First-principles data

Na2MgGeTe4 (I-4); r2SCAN meta-GGA (remark: doubtful: it relaxed to a cell whose proportions differ from the given one's by over 8%); hole effective mass mh* harmonically averaged over directions: 0.512 m₀; G_Hill: 4.67 GPa; polycrystalline Young's modulus (Hill): 12.94 GPa; elastic stiffness c11: 40.51 GPa; elastic stiffness c12: 18.42 GPa
MgHg2ZnTe4 (I-42m); DFT-LDA; hole effective mass mh* harmonically averaged over directions: 0.092 m₀